Simulation summary

amorphous InGaZnO4 with 6.9 OH per nm², reaction OH* + aniline → NHPh* + H2O, 1.16 nm² cell, gas at 10 Pa by transition-state theory on HSE06-D3(BJ)//r²SCAN+rVV10 (remark: r2SCAN+rVV10 missed its lab check on sticking probabilities; one patch of a glass that a learned potential made; other bonds change too; the slab has a lower form) -> base-10 logarithm of the per-site net rate in s⁻¹ at 150 °C, assuming no competing reactions 1.6, base-10 logarithm of the per-site net rate in s⁻¹ at 250 °C, assuming no competing reactions 1.8, base-10 logarithm of the per-site net rate in s⁻¹ at 350 °C, assuming no competing reactions 1.8, base-10 logarithm of the per-site net rate in s⁻¹ at 450 °C, assuming no competing reactions 1.8
dissociative ionization of gas-phase TaF$_2$ by electron impact to give TaF⁺ + F + 2e⁻ by B2GP-PLYP-D3(BJ)//ωB97X-D3(BJ) (remark: not checked against measurements; a ground state's spin is unsure) -> minimum energy thermochemically required for the reaction at 0 K 14.18 eV
VO(O$_2$)$_2$(OH)²⁻ (aq), roughly pentagonal pyramidal, singlet, ligand bound by 4 O; ligand, in any protonation state: peroxide by B3LYP-D4/C-PCM with 12 explicit outer waters -> mean vanadium–ligand oxygen bond length 1.892 Å, mean V–oxo bond distance 1.604 Å, mean bond length ⟨V–OH⟩ 1.948 Å, total number of HBs donated to the outer solvating waters 1, number of solute–outer water hydrogen bonds with the solute as acceptor 8
a free-standing (001) film of 6 cation layers cut from monoclinic (P21/c) HfO2, with 2 HF taken up on each face per 26 Å² cell by r²SCAN+rVV10 (remark: not checked against measurements; sensitive to the arrangement of H) -> eff. coordination no., cation layer 1 from the higher-vacuum-level side 6.8, eff. coordination no., cation layer 2 from the higher-vacuum-level side 6.8, eff. coordination no., cation layer 3 from the higher-vacuum-level side 6.8, eff. coordination no., cation layer 4 from the higher-vacuum-level side 6.8, eff. coordination no., cation layer 5 from the higher-vacuum-level side 6.8, eff. coordination no., cation layer 6 from the higher-vacuum-level side 6.8
gaseous SnH2Et2, name: diethyldihydridotin by r²SCAN-D4//ωB97X-D3(BJ) (remark: not checked against measurements) -> ionization energy without geometry relaxation 9.00 eV, adiabatic ionisation potential (AIP) 8.27 eV
monoclinic Ga$_2$O$_3$, Pt on the Ga site, octahedral Ga site, charge +1, no free-carrier scattering, averaged over directions by PBEsol (partly with r²SCAN force constants) + T-matrix and Boltzmann transport (remark: the same calculation in r2SCAN missed its lab check on dopants that give free carriers; the defect's scattering is probably a little low) -> lattice thermal conductivity at room temperature for a defect concentration of 1 × 10¹⁷ cm⁻³ 17.0 W/(m K), phononic thermal conductivity at room temperature with 1 × 10¹⁸ defects per cubic centimeter 16.9 W/(m K), κ$_{lat}$(300 K) at a defect concentration of 1×10¹⁹ cm⁻³ 16.7 W/(m K), lattice heat conductivity for 1 × 10²⁰ defects per cubic centimetre at room temperature 15.1 W/(m K), lattice thermal conductivity at room temperature for a defect concentration of 1 × 10²¹ cm⁻³ 9.23 W/(m K)
gas-phase silylation reaction TaBr$_5$ + SiH$_4$ → Ta(SiH$_3$)Br$_4$ + HBr by ωB97M-V//ωB97X-D3(BJ) -> Eckart tunneling coefficient of the highest-lying transition state at 100 °C 1.1, Eckart tunneling coefficient of the highest-lying transition state at 200 °C 1.1, Eckart tunneling coefficient of the highest-lying transition state at 300 °C 1, Eckart tunneling coefficient of the highest-lying transition state at 400 °C 1
monoclinic Hf$_{0.5}$Zr$_{0.5}$O$_2$ (P21/c), clamped to the polar phase's (001) plane at +1% biaxial strain, in its own lowest orientation, one quasi-random Hf16Zr16O64 cell by r²SCAN+rVV10 -> ⟨Z*⟩ of Hf 5.18 e, ⟨Z*⟩ of Zr 5.25 e, ⟨Z*⟩ of O -2.61 e
ordered Ge$_{0.25}$Si$_{0.75}$ (P$\bar{4}$m2), interstitial Ti, an ordered alloy by r²SCAN with HSE06 band edges (remark: a lower state may be missing; less sure for a partly filled d or f shell; a charge may not be stable; this method missed its lab check) -> double donor level (+2/+1) above E$_v$ 0.12 eV, double donor level (+2/+1) below E$_c$ 0.80 eV
gallium- and yttrium-codoped wurtzite AlN, with 12.5% and 12.5% of cation sites occupied, respectively, stress-free, one quasi-random Al36Ga6Y6N48 cell by HSE06 (remark: this method missed its lab check) -> theoretical band-gap energy (counting any defect levels) 4.46 eV
amorphous In-Ga-Zn-O (In:Ga:Zn = 1:4:1), In atom (neighbours O at 2.00, 2.03, 2.08, 2.36 and 2.45 Å; nearest metal Ga at 3.01 Å; 4.17 Å from the defect) at interstitial H (charge 0; as H on metal; nearest metals Zn at 1.7 Å, Zn at 1.8 Å, Ga at 2.9 Å, Ga at 3.0 Å and In at 3.1 Å) by HSE06 on r²SCAN geometries (remark: a learned potential made the glass; the structure isn't a minimum in HSE06; this method's Ga and In couplings were 30 to 70% too small in two measured radicals; the isotropic part lacks core polarization; this form is never the stable one in HSE06) -> isotropic part of the ¹¹⁵In hyperfine tensor -19.7 MHz, A$_{min}$(¹¹⁵In) (hyperfine principal value of smallest magnitude) -17.7 MHz, second-strongest principal hyperfine coupling to the indium-115 nucleus -20.4 MHz, ¹¹⁵In hyperfine coupling tensor principal component (largest in magnitude) -20.9 MHz
Si(100)-(2×1):H with one H per dimer atom, reaction Si-H* + MoO2Cl2 → Si-MoO2Cl* + HCl at a full inhibitor layer of butylphosphonic acid (bound by BuPO3H2 + H* → PC4H10O3* + H2; 5.1 per nm²), 1.18 nm² cell, gas at 10 Pa by transition-state theory on rev-vdW-DF2//r²SCAN+rVV10 (remark: not checked against measurements; from a constrained structure, not a true saddle; other bonds change too; with estimated vibrations) -> common logarithm of the forward reaction rate coefficient (per second, from the adsorbed state) at 400 °C -22.4
the gas-phase dissociative ionization e⁻ + RuS2 → RuS⁺ + S + 2 e⁻ by PBE0-D3(BJ)//ωB97X-D3(BJ) (remark: not checked against measurements; a ground state's spin is unsure) -> minimum energy thermochemically required for the reaction at 0 K 11.85 eV
SiBr4 adsorbed on β-Si3N4(0001) with 6.0 NH2 and 6.0 NH per nm², coverage 0.67 per nm², intact by r²SCAN+rVV10 -> total Bader charge summed over the adsorbate atoms, net of nuclear charge 0.00 e, E$_{vac}$(after adsorption) − E$_{vac}$(before adsorption) 0.09 eV
pair of neutral Al and Cd atoms in vacuum, lowest electronic state found, relative to the separate atoms by scalar-relativistic r²SCAN (remark: not checked against measurements) -> E$_{int}$ at R = 0.5 Å 1180.5 eV, E$_{int}$ at R = 0.6 Å 677.3 eV, E$_{int}$ at R = 0.7 Å 416.7 eV, E$_{int}$ at R = 0.8 Å 267.5 eV, E$_{int}$ at R = 0.9 Å 168.1 eV, E$_{int}$ at R = 1 Å 104.9 eV
2H-S$_2$W (P6$_3$/mmc), Sc on the W site, with the pure elements as reservoirs by HSE06 (remark: a hybrid suits this metal reservoir poorly; not checked against measurements) -> formation energy for E$_F$ in the middle of the band gap -0.57 eV, stable charge state q at midgap E$_F$ -1 e, E$_{form}$ at the VBM (q = -1) 0.22 eV, E$_{form}$ at the VBM (q = -2) 1.19 eV